{"compound": "ordered LiIn0.5Ga0.5Te2", "space_group": "I-4", "method": "HSE06", "computed minimum direct band gap [eV]": 2.47, "computed electronic band gap Eg with SOC included [eV]": 2.18, "computed lowest direct bandgap including spin-orbit interaction [eV]": 2.18}
{"compound": "Na3MgRu2O6", "space_group": "P-1", "method": "HSE06", "computed minimum direct band gap [eV]": 1.42}
{"compound": "PbCePa2O8", "space_group": "I-4m2", "method": "HSE06", "computed minimum direct band gap [eV]": 1.43, "computed electronic band gap Eg with SOC included [eV]": 1.19, "computed lowest direct bandgap including spin-orbit interaction [eV]": 1.28}
{"compound": "Tl2AgNp3O12", "space_group": "R-3m", "method": "HSE06", "computed minimum direct band gap [eV]": 2.28, "computed electronic band gap Eg with SOC included [eV]": 1.98, "computed lowest direct bandgap including spin-orbit interaction [eV]": 1.98}